Simulation summary

Compound & Case & Functional & Remark & Mean length of the stretching bonds [Å] \\
\hline
(101)-oriented alpha-cristobalite SiO$_{2}$ with 4.9 Q3 Si-OH surface sites per nm² & band of the antisymmetric C-H stretch of CH3 bonded to Hf (2 modes per cell) at the reacting site after the step O-H* + HfCp2Me2 → O-Hf(C5H5)2Me* + CH4, 1.6 nm² cell & DFT-PBEsol & the product may have lower forms & 1.106 \\